{"compound": "amorphous SiO2 with 4.1 OH per nm²", "system": "reaction O-H* + Si3H8 → O-SiH2(SiH3)* + SiH4 (first ligand exchange), 1.45 nm² cell", "method": "HSE06-D3(BJ)//r²SCAN+rVV10", "remark": "not checked against measurements; one patch of a glass that a learned potential made", "pre-reaction adsorption energy (negative = energetically favorable) [eV]": -0.85, "reaction energy after byproduct desorption, relative to the separated reactants [eV]": -1.12, "reaction energy ΔEr before product desorption, referenced to the separated reactants [eV]": -1.31, "energy of desorption of the volatile reaction product [eV]": 0.20}